Simulation summary

According to r2SCANh, InAsO₄ (Cmcm) has a net magnetic moment of 0.00 μB per atom.
According to r2SCAN+rVV10, Cs₂RbMnCl₆ (P1̄) (remark: the magnetic order is undecided) has a net magnetic moment of 0.40 μB per atom.
According to r2SCAN+rVV10, InAlS₃ (R3m) has a net magnetic moment of 0.00 μB per atom.
According to r²SCAN, K₃₅F₃₉ (P2/m) has a net magnetic moment of 0.00 μB per atom.